Computed values

* CrNi2 in No. 194: HSE06 hybrid DFT (remark: doubtful: the cell isn't fully relaxed) calculated band gap 0.00 eV